Computed values

Compound  Space group  Case  Theory  Remark  Substitution energy [eV]
Ti3GaC  R-3m  Ge substituting for Ga, 1 in 7  PET-OMat-S (machine-learned potential)  -  0.1
BaH₅O₃Br  P4/nmm  S_Br defect, site fraction 1/4  vdW-DF2  doubtful: it includes the strain energy of another functional's geometry  2.6
NbTaP₂  Pc  Sb_P defect (next to 1 Nb and 5 Ta), site fraction 1/16  SevenNet-0 (machine-learned potential)  -  2.3
Pd3AuZn4  P4/mmm  Hg substituting for Au, 1 in 4  DFT (PBEsol)  -  0.6
Ni₃TiSi₈  C2/m  Sb_Si defect (site 2 of 4), site fraction 1/24  r2SCAN+SOC  doubtful: it includes the strain energy of another functional's geometry  2.0
Ca4MgAg  P4/mmm  Li substituting for Ag, 1 in 4  DFT (PBEsol)  -  0.6
TiNb₂C₃  C2/m  N_C defect (site 1 of 2), site fraction 1/18  r2SCAN meta-GGA  -  -1.4
Y4GaAsS2  P2/m  O substituting for S (site 2 of 2), 1 in 8  r2SCAN meta-GGA  -  -0.1
Ca₂AsH  Cmcm  Bi_Ca defect (12-fold site), site fraction 1/16  r2SCAN+rVV10+SOC  doubtful: it includes the strain energy of another functional's geometry  3.3
Zr₂Hf₃SSe₉  P3m1  Cl_Se defect (site 1 of 9), site fraction 1/36  rVV10  -  -0.9
NiMgCaGe₂  I-4m2  Sr_Ca defect, site fraction 1/5  r2SCAN+SOC  -  0.1
L12 Cu₃Pt  -  Ca_Cu defect, site fraction 1/24  r2SCAN meta-GGA  -  -0.1
Sn₂Si₅Ge₇  I-4m2  Sb_Ge defect (site 1 of 4), site fraction 1/14  r2SCAN+SOC  doubtful: it includes the strain energy of another functional's geometry  1.0
InCu₃Ag₂  P3m1  Zn_Ag defect (site 3 of 4), site fraction 1/16  PET-OMat-S (machine-learned potential)  doubtful: the cells may differ in a second way, such as a distortion that only some of them made, so their differences needn't come from the stated change  -0.4
Fe₄RuTi₅  P4/mmm  Hf_Ti defect (site 1 of 3), site fraction 1/20  r2SCAN+rVV10  -  0.4
antifluorite Mg₂C  -  Nb_Mg defect, site fraction 1/32  HSE06 hybrid DFT  doubtful: it includes the strain energy of another functional's geometry  1.8
Ge₃N₄  P31c  Nb_Ge defect (site 2 of 2), site fraction 1/12  r2SCAN meta-GGA  -  -0.2
Al₂AsSb  Cm  Se_Sb defect (site 1 of 3), site fraction 1/8  TM  doubtful: it includes the strain energy of another functional's geometry  -1.2
RbMgCl3  Pm-3m  Pb substituting for Mg, 1 in 7  SG4  doubtful: it includes the strain energy of another functional's geometry  2.6
ScCu4In3O8  P2/m  P substituting for O (site 2 of 4), 1 in 16  r2SCAN+rVV10  doubtful: it includes the strain energy of another functional's geometry  5.0
Al₃GaIn₄N₈  P3m1  B_Al defect (site 3 of 3), site fraction 1/9  DFT-LDA  doubtful: it includes the strain energy of another functional's geometry  3.2
Ir3CoCu2Al6  Pmm2  Pd substituting for Cu (14-fold site), 1 in 8  r2SCAN meta-GGA  doubtful: it includes the strain energy of another functional's geometry  -1.3
Ga₃NPSb  C2  Te_Sb defect, site fraction 1/5  r2SCAN meta-GGA  -  -0.3
AlPt₉Ta₂  P4/mmm  Nb_Ta defect, site fraction 1/4  HSE06 hybrid DFT  -  0.3
La5Zn3  P4/mmm  Ga substituting for Zn (site 1 of 2), 1 in 12  HSE06 hybrid DFT  doubtful: it includes the strain energy of another functional's geometry  -0.5
Pt3Ni  Pmmm  Cu substituting for Ni, 1 in 8  DFT (PBEsol)  -  -0.1
Ga₇Te₁₀  R32  Li_Ga defect (site 2 of 3), site fraction 1/14  r2SCAN meta-GGA  -  -0.7
MnWVTi  F-43m  Cr_Mn defect, site fraction 1/8  DFT (PBEsol)  -  0.4
Zr₃La₄O₁₂  R-3  N_O defect (4-fold site), site fraction 1/24  HSE06 hybrid DFT  doubtful: it includes the strain energy of another functional's geometry  5.6
delafossite CuInO2  R-3m  W substituting for Cu, 1 in 7  HSE06 hybrid DFT  doubtful: it includes the strain energy of another functional's geometry  4.0
ZnCd₃S₄  P-4m2  In_Cd defect (site 2 of 2), site fraction 1/12  HSE06 hybrid DFT  doubtful: it includes the strain energy of another functional's geometry  1.2
Zr₆HfSc  Amm2  Hf-site vanadium, site fraction 1/4  r2SCAN meta-GGA  -  1.1